First-principles data

reaction Rh(Me-amd)* + H* → Rh* + HMe-amd* on Al/Rh-terminated RhAl(110), HMe-amd: N,N'-dimethylacetamidine, Me-amd: N,N'-dimethylacetamidinate
functional: rev-vdW-DF2
remark: this method missed its lab check; the saddle is only one stage's, and another may be higher; a lower path, on which other bonds change too, may exist; DFT didn't follow the whole path
reaction barrier referenced to the separately adsorbed reactants: 1.32 eV

amorphous In-Zn oxide (In:Zn = 5:1), In atom (bonded to 5 O and 1 H; to 6 O without the defect; 1.84 Å from the defect) at an O vacancy holding two H (charge 0; as two H on metals; the missing O was bonded to 4 In and 1 Zn; nearest metals Zn at 1.7 Å, In at 2.4 Å, In at 2.6 Å, In at 2.7 Å and In at 2.7 Å)
functional: LAK on r2SCAN geometries
remark: such values missed their lab check, which had only other elements; a learned potential made the glass
¹¹⁵In NMR quadrupolar coupling parameter C_Q: -354 MHz

surface obtained by adsorbing 6.8 HBr per nm² on the bare (111) face of bixbyite-structured In<sub>2</sub>O<sub>3</sub>, removal of one surface atom as H2O(g), 1.78 nm² cell
functional: rev-vdW-DF2//r2SCAN+rVV10
remark: not checked against measurements; a rebuilt layer, which a real surface needn't reach; an upper bound
E<sub>removal</sub> (easiest site found, any ligands from the surface): 0.41 eV

fluorinated monoclinic HfO2(001), with 7.6 bridging F per nm², etch step *HfF2 + *O + HF(g) + H2O(g) → *HfF2-F + *O-H + H2O(g) (HF splitting its H-F bond over HfF2 and O, with H2O as the proton's relay), 1.06 nm² cell
functional: r2SCAN+rVV10
remark: the surface is metastable, as it has a lower form
new Hf–F bond length in the product: 1.92 angstrom
new O–H bond length in the product: 0.97 angstrom

In-Ga-Zn oxide (amorphous, 5:1:3 metal atomic ratio), O atom (bonded to 2 In and 1 Zn; 2.60 Å from the defect) at an O vacancy (charge +2; the missing O was bonded to 4 In; nearest metals In at 2.2 Å, In at 2.4 Å, In at 2.4 Å, In at 2.4 Å and Zn at 3.6 Å)
functional: HSE06 on r2SCAN geometries
remark: such values missed their lab check; a learned potential made the glass
C_Q (e²qQ/h) of ¹⁷O: 5.22 MHz

reaction As(O)H(g) + e⁻ → AsH⁺(g) + O⁻(g) + e⁻
functional: PBE0-D3(BJ)//ωB97X-D3(BJ)
remark: not checked against measurements
thermodynamic threshold (T = 0 K): 12.67 eV

In-Ga-Zn oxide (amorphous, 2:1:1 metal atomic ratio), O atom (bonded to 3 In and 1 Ga; 3.05 Å from the defect) at an O vacancy holding one H (charge -1; as H on metal; the missing O was bonded to 1 In, 1 Ga and 2 Zn; nearest metals In at 1.8 Å, Zn at 2.0 Å, Zn at 2.3 Å, Ga at 2.7 Å and Ga at 3.5 Å)
functional: r2SCAN
remark: not checked against measurements; a learned potential made the glass; it may ionize in a larger cell; metals trap two of the electrons, and in HSE06 such forms are almost never as stable as charge +1; without the cell's charged background, about 0.2 eV higher per unit of positive charge; with the core hole its sign may differ
initial-state ΔBE(O 1s) vs. the O mean in the defect-free film: -0.07 eV
defect-induced initial-state shift in the O 1s binding energy of the same atom: -0.30 eV

bare amorphous InGaZnO4, Si atom (in SiH3; bonded to 3 H, and to O of the surface) of reacted SiH4 (split into SiH3 (on O) and H (on Ga)), coverage 0.86 per nm²
functional: r2SCAN ΔSCF on r2SCAN+rVV10 geometries
remark: its lab check passed, but had no case like this; one small patch, and a learned potential made the glass; other products may be lower
binding energy E<sub>b</sub> of the silicon 2p3/2 level with respect to the vacuum level of the surface without adsorbates (calibrated to one measured line): 106.32 eV

amorphous In-Ga-Zn oxide (In:Ga:Zn = 2:3:1), O atom (bonded to 1 In and 2 Ga; 2.67 Å from the defect) at an O vacancy holding one H (charge -1; as H on metal; the missing O was bonded to 2 In and 1 Ga; nearest metals Ga at 1.8 Å, In at 2.2 Å, In at 2.2 Å, Ga at 3.4 Å and In at 3.5 Å)
functional: LAK on r2SCAN geometries
remark: such values missed their lab check; a learned potential made the glass; it may ionize in a larger cell; metals trap two of the electrons, and in HSE06 such forms are almost never as stable as charge +1; includes a lasting rearrangement of the glass
C_Q (e²qQ/h) of ¹⁷O: 2.98 MHz

trigonal tantalum hemicarbide (Ta<sub>2</sub>C) (P-3m1, #164), H bound to the C vacancy
functional: RPBE on rescaled r2SCAN geometries
remark: not checked against measurements
log10 of the vacancy concentration per host atom required to trap 50% of the H at 100 °C: -6.3
log10 of the vacancy concentration per host atom required to trap 50% of the H at 400 °C: -3.7
log10 of the vacancy concentration per host atom required to trap 50% of the H at 800 °C: -2.5

HCl adsorbed on bare amorphous Al2O3, coverage 0.90 per nm², reacted: split into Cl (on Al) and H (on O), 1 Cl-H bond opened
functional: rev-vdW-DF2//r2SCAN+rVV10
remark: not checked against measurements; one small patch, and a learned potential made the glass; other products may be lower
ΔE<sub>ads</sub>, reactive, from the gas phase (exothermic < 0): -2.18 eV

polar o-ZrO<sub>2</sub> with 9.38% of the cations replaced by Ge, stress-free, one quasi-random Zr29Ge3O64 cell, single domain, axis 1 the long one and 3 along the polarization as counted from fluorite
functional: r2SCAN
remark: not checked against measurements; the polar phase is strongly distorted
stiffness tensor element c<sub>11</sub>: 255 GPa
stiffness tensor element c<sub>22</sub>: 367 GPa
stiffness tensor element c<sub>33</sub>: 382 GPa
stiffness tensor element c<sub>23</sub>: 136 GPa
stiffness tensor element c<sub>13</sub>: 84 GPa
stiffness tensor element c<sub>12</sub>: 111 GPa

In-Ga-Zn oxide (amorphous, 5:1:6 metal atomic ratio), In atom (neighbours O at 2.13, 2.22, 2.25, 2.26 and 2.31 Å; H at 1.89 Å; nearest metal Zn at 3.15 Å; 1.89 Å from the defect) at interstitial H (charge -1; as H on metal; nearest metals In at 1.9 Å, In at 2.0 Å, In at 2.2 Å, Zn at 2.9 Å and In at 3.5 Å)
functional: LAK on r2SCAN geometries
remark: such values missed their lab check, which had only other elements; a learned potential made the glass; usually not the lowest form at this charge; includes a lasting rearrangement of the glass
¹¹⁵In NMR quadrupolar coupling parameter C_Q: -170 MHz
quadrupole asymmetry parameter η: 0.11

Si substituting for Co at the Σ9 (221)[1-10] symmetric tilt grain boundary in fluorite CoSi2, 0.79 solute atoms per nm²
functional: PBEsol + Landauer transport
remark: the same calculation in r2SCAN missed its lab check on pure metals' clean boundaries; may not be converged
solute-induced increase in specific grain boundary resistance: -0.12 fΩ m²
area-specific resistance: 1.77 fΩ m²
mean probability of electron backscattering at the interface: 59.2 %
Landauer G/A: 0.3342 ×10¹⁵ S/m²

clean p(2×2)-reconstructed Ge(100) surface with asymmetric (buckled) dimers after uptake of 6.3 F atoms/nm², reaction F(g) → F(surface), 1.28 nm² cell
functional: RPBE//r2SCAN+rVV10
remark: r2SCAN+rVV10 missed its lab check on metals
mean ΔE<sub>rxn</sub> from zero up to this coverage: -4.26 eV

interstitial H near the interface of amorphous Al2O3 on β-Ga2O3(-201), 1.1 Å into the amorphous Al2O3 from interface 2, bonded to 1 O at charge +1, bonded to 1 Ga at charge -1, Fermi level at the VBM of β-Ga2O3, against H2 molecules
functional: HISS
remark: one site in one model; the H stays a proton, with its electrons on the stack's own atoms; not checked against measurements
defect formation energy in charge state 0: 1.91 eV

hydroxylated α-quartz SiO<sub>2</sub>(0001) (9.7 geminal silanols/nm²), ordered monolayer of the aminosilane C15H35NOSi (O-H* + R-SiMe2(NMe2) → O-SiMe2R* + HNMe2, R = 11-hydroxyundecyl), 3.25 molecules per nm², 2 per cell
functional: rev-vdW-DF2
remark: this kind of calculation missed its lab check; such tilts were far too large
tail tilt ⟨θ⟩ from the surface normal: 51.5 degrees

Σ17 (223) symmetric tilt CSL boundary about the [1-10] axis in fcc Cu
functional: RPBE
remark: the same calculation in r2SCAN missed its lab check; may depend on the cell's size
grain boundary energy per unit area: 0.567 J/m2

an O vacancy in a stack of monoclinic HfO2(001) between TaC(001) electrodes, 9.0 Å from the electrode's outer plane at interface 1, in the monoclinic HfO2, at a site bonded to 3 Hf, 7.5×10¹³ per cm²
functional: HSE06
remark: one site in one model; not checked against measurements
defect formation energy for electrons exchanged with the electrode Fermi level, with respect to O<sub>2</sub> molecules: 6.46 eV
ΔE(O at this site → O interstitial inside the metal electrode), negative if downhill: 7.94 eV
ΔE(O at this site + existing V_C in electrode → O on the C site), negative if downhill: 4.17 eV
energy cost of taking O from this site to the nearer interface (negative = energy gain): 2.84 eV

substitutional CH on the S site in freestanding single-layer 1T-HfS<sub>2</sub>
functional: rev-vdW-DF2
remark: depends on the cell's size; a carrier spreads over the cell; one charge is never the lowest in HSE06 (negative U); such values missed their lab check
(0/-) CTL above the VBM: 0.25 eV
(0/-) CTL below the CBM: 0.97 eV
ε(0/-1) vs. vacuum: -6.27 eV

the aqueous equilibrium [Ti(OH)4(H2O)2] + C3H6O3 ⇌ [Ti(C3H4O3)(OH)2(H2O)2] + 2 H2O, ligand, in any protonation state: L-lactate
functional: ωB97M-V/SMD//B3LYP-D4 with no outer waters
remark: not checked against measurements, and ωB97M-V/SMD's mean absolute error on binding constants is 8.1 log units
common logarithm of the reaction equilibrium constant at 25 °C: 8.9
ΔG°_rxn(25 °C): -50.8 kJ mol⁻¹

hydroxylated β-Ga<sub>2</sub>O<sub>3</sub>(010) (5.8 terminal OH/nm², 5.8 bridging OH/nm²), surface O atom (bonded to H and 2 Ga, and to Hf of the adsorbate; donating an H bond to O; 1.8 Å below the adsorbate-free surface's top heavy atom) beside the adsorbed product of the step O-H* + Hf(NMe2)4 → O-Hf(NMe2)3* + HNMe2, coverage 0.73 per nm²
functional: HSE06 ΔSCF on r2SCAN+rVV10 geometries
remark: its lab check passed, but had no case like this; the product may have lower forms
binding energy E<sub>b</sub> of the oxygen 1s level with respect to the vacuum level of the surface without adsorbates (calibrated to one measured line): 537.32 eV
binding energy offset of the oxygen 1s photoemission peak from the substrate's own peak: 1.56 eV

gas-phase reaction Ru(C2H5)Cp(CO)2 + SiF(OSiH3)3 → RuCpF(CO)2 + Si(OSiH3)3(CH2CH3), second reactant: a molecular model of a fluoride; surface modeled: silica
functional: PW6B95-D3(BJ)//ωB97X-D3(BJ)
remark: not checked against measurements
enthalpy change from reactants to products at 298 K: 131.7 kJ mol⁻¹

amorphous In-Ga-O with In:Ga = 3:1, In atom (with a share of the trapped electrons; neighbours O at 2.10, 2.24, 2.28, 2.31 and 2.35 Å; nearest metal Ga at 2.83 Å; 1.9 Å from the defect) at an O vacancy (charge 0; the missing O was bonded to 2 In and 2 Ga; nearest metals Ga at 1.8 Å, In at 1.9 Å, Ga at 2.2 Å, In at 2.7 Å and Ga at 3.3 Å)
functional: HSE06 ΔSCF on r2SCAN geometries
remark: not checked against measurements; a learned potential made the glass; it may ionize in a larger cell
XPS chemical shift ΔE<sub>b</sub> of the In 3d level relative to its mean in the defect-free film: -0.51 eV

Ta (Im-3m)
functional: r2SCAN
unit-cell parameter a: 3.3048 angstrom
experiment: a = 3.296 Å (single crystal, native mineral grains, possibly impure)

RuF3 adsorbed on Ru/Si-terminated CsCl-type RuSi(110)
functional: optB88-vdW//rev-vdW-DF2
remark: the same calculation in rev-vdW-DF2 missed its lab check
surface binding energy of the adsorbate, E<sub>b</sub> (negative if bound): -3.96 eV
formation energy with Ru(s), HF(g) and H<sub>2</sub>(g) as reference states: 0.14 eV

amorphous HfO<sub>2</sub> MIM capacitor with Ru(0001) electrodes, O atom (bonded to 3 Hf at 2.11 to 2.25 Å and 2 Ru at 2.22 to 2.42 Å; 1.9 Å into the amorphous HfO2 from the electrode's outer plane) in a stack
functional: PBEsol ΔSCF on r2SCAN geometries
remark: atoms' shifts narrowly missed their lab check; one small model of the interface; the stack has a lower, rebuilt form; the shift's zero is unsure by a few tenths of an eV
O 1s peak shift toward higher binding energy from the average position in a-HfO<sub>2</sub> at 3 to 5.5 Å from the metal surface: 0.58 eV
initial-state O 1s binding-energy shift, referenced to the average in the a-HfO<sub>2</sub> at 3–5.5 Å from the metal: 1.29 eV
ΔBE(O 1s) from final-state screening (vs. a-HfO<sub>2</sub> average at 3–5.5 Å from the metal): -0.71 eV

monoclinic Al<sub>3</sub>YN<sub>4</sub> (Cm, #8), germanium replacing aluminum, an ordered alloy, on the 2a site with 4 N neighbours at a mean 1.96 Å
functional: HSE06
remark: this method missed its lab check
highest thermodynamically stable charge state: 1 e
lowest stable charge state q: -1 e

gas-phase reaction Ge(OMe)4 + H2S → Ge(OMe)3(SH) + MeOH
functional: ωB97M(2)//PBE0-D3(BJ)
remark: not checked against measurements; the barrier from the reactants' complex may be much higher
Δ‡H (one step, 298 K, from separated reactants): 74.8 kJ mol⁻¹

gas-phase dissociation BMeF⁺ → BF + CH3⁺
functional: ωB97M-V//ωB97X-D3(BJ)
remark: not checked against measurements
ΔE of dissociation at 0 K: 5.01 eV

a stack of orthorhombic Hf0.5Zr0.5O2 between W(001) electrodes
functional: LAK
remark: one small model of the interface
ΔN<sub>Bader</sub>/A of the electrode (positive for electrons gained): -1.98 per nm²

rhombohedral aluminum trifluoride, beryllium replacing aluminum
functional: r2SCAN
nearest-neighbor Be-F distance (charge state 0): 1.55 angstrom
magnitude of the Be displacement from its lattice site for defect charge 0: 0.34 angstrom
nearest-neighbor Be-F distance (charge state -1): 1.76 angstrom
magnitude of the Be displacement from its lattice site for defect charge -1: 0.01 angstrom